Calculations on the reaction Ta(CH3NCH2)(N(CH3)2)4* → Ta(N(CH3)2)4* + CH3NCH2* on N-terminated ε-TaN(10-11) with RPBE//rev-vdW-DF2 yield an activation barrier relative to the adsorbed reactant of 0.14 eV.

With rev-vdW-DF2, we obtain for CHCHCC adsorbed on Si/Ti-terminated Ti5Si3(0001) (remark: this method missed its lab check; the program warned about an electronic state) an E_f (vs. CH4(g), H2(g)) of 3.69 eV.

Calculations on an O vacancy (charge +1; the missing O was bonded to 1 Ga and 2 Zn; nearest metals Ga at 1.6 Å, Zn at 1.9 Å, Zn at 2.1 Å, Ga at 2.9 Å and Zn at 3.4 Å) in amorphous Ga-Zn oxide (Ga:Zn = 1:2) with LAK on r2SCAN geometries (remark: not checked against measurements; a learned potential made the glass; this form is never the stable one in HSE06) yield an rms EPR linewidth ΔB_rms (whole pattern, In, Ga and H hyperfine structure) of 103.6 mT, a square root of the second central moment of the full EPR spectrum due to In, Ga and H hyperfine interactions without the nucleus contributing most of 3.0 mT and a participation ratio P of the spin distribution (~160-atom cell, whole cell = 1) of 0.039.

With ωB97M-V/C-PCM//B3LYP-D4, we obtain for the aqueous cleavage of the Si-O bond of Si(CH3)2(OH)-OSiH3 (a cluster model of a low-k organosilicate) by two HF (3 further explicit waters, etchant at 1 mol/L, its parts already together, associative path) (remark: this method missed its lab check; the change with temperature is unreliable) a common logarithm of the transition-state theory (TST) rate per bond per second with 1 molar pre-associated etchant at 80 °C of -0.6.